Simulation summary

[ωB97M-V//ωB97X-D3(BJ)] pre-reactive complex for the protonolysis reaction GeCl(OH)3 + H2O → Ge(OH)4 + HCl in the gas phase, calculated as a singlet (remark: not checked against measurements): enthalpy change from the free reactants at 298 K = -32.1 kJ/mol
[ωB97M-V//ωB97X-D3(BJ)] intermediate of the gas-phase silylation Ti(N(CH3)2)4 + SiH2Cl2 → Ti(N(CH3)2)3(SiHCl2) + HN(CH3)2, spin multiplicity 1, reacting bonds limited to the existing Ti-N and the new H-N (remark: not checked against measurements): enthalpy change from the free reactants at 298 K = 63.0 kJ/mol
[PBE0-D3(BJ)//ωB97X-D3(BJ)] the product complex of the gas-phase ligand exchange MoI4 + Zn(C2H5)2 → Mo(C2H5)I3 + Zn(C2H5)I, triplet (remark: not checked against measurements): enthalpy change from the free reactants at 298 K = -136.5 kJ/mol
[PBE0-D3(BJ)//ωB97X-D3(BJ)] reactant complex of the gas-phase abstraction Ni(EtCp)2 + CH3 → Ni(cyclo[C(CH2CH2)CHCHCHCH])(EtCp) + CH4, doublet state (remark: not checked against measurements): enthalpy change from the free reactants at 298 K = -37.6 kJ/mol
[ωB97M-V//ωB97X-D3(BJ)] reactant complex of the gas-phase protolysis Al(CH3CH(CH3)O)(CH3)2 + CH3CH2OH → Al(CH3CH(CH3)O)(CH3CH2O)(CH3) + CH4, calculated as a singlet (remark: not checked against measurements): enthalpy change from the free reactants at 298 K = -87.6 kJ/mol
[ωB97M-V//ωB97X-D3(BJ)] the product complex of the gas-phase ligand exchange Nb(CH3)3Cl2 + Zn(C2H5)2 → Nb(C2H5)(CH3)3Cl + Zn(C2H5)Cl, singlet (remark: not checked against measurements): enthalpy change from the free reactants at 298 K = -38.2 kJ/mol
[PBE0-D3(BJ)//ωB97X-D3(BJ)] pre-reactive complex for the protonolysis reaction ScBr3 + CH3CH2OH → Sc(CH3CH2O)Br2 + HBr in the gas phase, calculated as a singlet (remark: not checked against measurements): enthalpy change from the free reactants at 298 K = -144.3 kJ/mol
[PBE0-D3(BJ)//ωB97X-D3(BJ)] the reactant complex of the gas-phase abstraction Al(CH3)2Cl + GeH3 → Al(CH3)2 + GeH3Cl, doublet (remark: not checked against measurements): enthalpy change from the free reactants at 298 K = -35.5 kJ/mol
[ωB97M-V//ωB97X-D3(BJ)] the reactant complex of the gas-phase reaction Si(CH3)2(N(CH3)2)2 + Si(OH)3(Si(OH)3) → Si(CH3)2(N(CH3)2)(Si(OH)3) + Si(OH)3(N(CH3)2), singlet; second reactant: a molecular model of an oxygen vacancy, which is an Si-Si bond; surface modeled: silica (remark: not checked against measurements): enthalpy change from the free reactants at 298 K = -49.1 kJ/mol
[r2SCAN-D4//ωB97X-D3(BJ)] an intermediate of the gas-phase ligand exchange Al(CH3)2Cl + Al(N(CH3)2)3 → Al(N(CH3)2)(CH3)Cl + Al(N(CH3)2)2(CH3), singlet, with both the old and the new bonds (remark: not checked against measurements): enthalpy change from the free reactants at 298 K = -149.9 kJ/mol
[PW6B95-D3(BJ)//ωB97X-D3(BJ)] reactant complex of the gas-phase ligand exchange MgCp2 + AlCl3 → MgCpCl + AlCpCl2, calculated as a singlet (remark: not checked against measurements): enthalpy change from the free reactants at 298 K = -83.1 kJ/mol
[r2SCAN-D4//ωB97X-D3(BJ)] reactant complex of the gas-phase protolysis Al(CH3CH(CH3)O)(CH3)F + HF → Al(CH3CH(CH3)O)F2 + CH4, calculated as a singlet (remark: not checked against measurements): enthalpy change from the free reactants at 298 K = -50.8 kJ/mol